DFT results

LaYSeS (space group R3m), (11-20) face, 4.0 Å thick film
functional: PET-OMat-S (machine-learned potential)
surface energy: 0.88 J/m²

K2CdO2 (space group Pbcn), (010) face, 6.1 Å thick film
functional: r2SCAN+D3(BJ)-ATM
surface energy: 0.82 J/m²

UPS (space group P4/nmm), neutral P-on-S antisite, 24-atom cell
functional: HSE06
density of states within about 0.4 eV of the Fermi level: 0.302 states/eV per atom
spin polarisation near the Fermi level: 34.12 %
net spin moment of the cell: 17.01 μB
largest spin moment on one atom: 2.206 μB

Nb2Mo2O11 (space group R-3m), V substituting for Mo, 1 in 4
functional: rVV10
substitution energy: 0.88 eV

Ga6PAs5 (space group P-4m2), neutral P-on-As antisite (P_As) (site 2 of 3), relative to the pure elements, supercell of 24 atoms
functional: OFR2
formation energy: -0.12 eV

SrPO3F (space group P21/c), (001) face, 10.3 Å thick film
functional: HSEsol
calculated band gap: 6.60 eV

H3GaNF3 (space group C2), Al substituting for Ga, 1 in 6
functional: PBEsol
remark: doubtful: it relaxed to a cell whose proportions differ from the given one's by over 8%
substitution energy: -3.33 eV

Ca3Ir2Ga (space group R-3c), Li substituting for Ga, 1 in 4
functional: rev-vdW-DF2
density of states within about 0.4 eV of the Fermi level: 0.490 states/eV per atom

CoPtPdNi (space group I-4m2)
functional: PET-OMat-S (machine-learned potential)
volume: 13.3 Å³ per atom

Nb3B2 (space group P4/mbm), B-site Br (Br_B), 1/12 substitution
functional: BLYP
remark: doubtful: it includes the strain energy of another functional's geometry
substitution energy: 4.66 eV

In2B2PAs3 (space group Cm)
functional: HSE06
calculated band gap: 0.45 eV

CaZnIn (space group P31m), neutral In vacancy (next to 6 Ca and 3 Zn), 27-atom cell
functional: HSE06
density of states within about 0.4 eV of the Fermi level: 0.441 states/eV per atom

D022 TaAl3 (space group I4/mmm), Na substituting for Ta, 1 in 9
functional: PBEsol
density of states within about 0.4 eV of the Fermi level: 0.221 states/eV per atom

Ag3AuSe2 (space group R32), Ag-site Cd (Cd_Ag), 1/12 substitution
functional: r2SCAN
lattice constant a: 7.382 Å
lattice constant c: 8.582 Å
mean distance from the doped site to its 8 nearest neighbours: 2.894 Å
change in volume per atom: 0.816 %

corundum-type Ti2O3 (space group R-3c), Pb substituting for Ti, 1 in 16
functional: LDA
remark: doubtful: it includes the strain energy of another functional's geometry
substitution energy: 6.01 eV

YGaAl2 (space group P4/mmm), Al-site Tl (Tl_Al), 1/16 substitution
functional: HSE06
density of states within about 0.4 eV of the Fermi level: 0.304 states/eV per atom

AgCuAl2Te4 (space group I-42m), (100) face, 12.1 Å thick film
functional: HSE06
electron affinity: 4.26 eV

GaAl2As2Sb (space group P1), neutral Ga-on-As antisite (Ga_As) (site 2 of 4), 48-atom supercell
functional: DD-r2SCANH
remark: doubtful
net spin moment of the cell: 2 μB

ZrPd6In (space group P4/mmm), Zr-site Sc (Sc_Zr), 1/4 substitution
functional: r2SCAN-L
remark: doubtful: the average over energy may be far from the value at the Fermi level itself, and can even change the other way
density of states within about 0.4 eV of the Fermi level: 0.502 states/eV per atom

Y4SiAsS2 (space group P2/m)
functional: LDA
remark: doubtful
density of states within about 0.4 eV of the Fermi level: 0.237 states/eV per atom

Ge8S3Te5 (space group Pm), neutral Ge-on-S antisite (Ge_S) (site 1 of 3), 32-atom supercell
functional: HSE06
calculated gap between filled and empty levels: 0.000 eV

TaPd2, (001) film, roughly 12 Å in thickness, outermost Pd sites occupied by Pt
functional: r2SCAN
work function: 5.50 eV

SrLaAuSTe2 (space group Cmcm), neutral S vacancy defect (Vac_S), relative to the pure elements, supercell of 36 atoms
functional: HSE06
remark: doubtful: it includes the strain energy of another functional's geometry
formation energy: 2.39 eV

trigonal Se (space group P3121), Mo substituting for Se, 3.7% Mo
functional: HSE06
remark: doubtful
net spin moment of the cell: 2 μB
largest spin moment on one atom: 1.570 μB

HfTa4Nb5 (space group P4/mmm), (101) face, 9.7 Å thick film
functional: HSE06
density of states within about 0.2 eV of the Fermi level: 0.834 states/eV per atom

Mg4Sc4Sn4PN11 (space group P1), pair arrangement: intermediate
functional: HSE06
remark: doubtful: the reference from which the result counts may be unsound
interaction energy of the pair (negative for attraction): -0.206 eV

VMoC (space group P3m1), Mo-site Re (Re_Mo), doped with 25% rhenium
functional: HSE06
density of states within about 0.4 eV of the Fermi level: 0.370 states/eV per atom

InAl3As2P2 (space group Pmm2)
functional: MS2
remark: doubtful: it includes the strain energy of another functional's geometry
energy of mixing from InAl3As4 and InAl3P4 in the Pmm2 structure: 8.508 meV/atom

Sc3HfAl8 (space group Cm), neutral Al vacancy defect (Vac_Al) (site 2 of 4), relative to the pure elements, supercell of 36 atoms
functional: r2SCAN
formation energy: 2.27 eV

WRu3 (space group I4/mmm)
functional: PBEsol
volume: 13.9 Å³ per atom

Mg2NiAg (space group P4/mmm), (110) face, 10.8 Å thick film
functional: PET-OMat-S (machine-learned potential)
surface energy: 1.00 J/m²

K4AuCuP2 (space group C2/m)
functional: HSE06
formation energy: -0.46 eV per atom